Computed values

With PBEsol ΔSCF on r²SCAN+rVV10 geometries, we obtain for a C atom (in a molecule with no bond to the surface; bonded to H and 2 C) of intact adsorbed hexafluoroacetylacetone (enol) on a-SiO2 (4.1 Si-CH3/nm²) (adsorption density 0.69 nm⁻²) (remark: not checked against measurements; one small patch, and a learned potential made the glass; at best metastable, as a reacted form is lower) a C 1s CLS (ref. C bonded to H and 2 C in Hhfac gas) of -1.35 eV.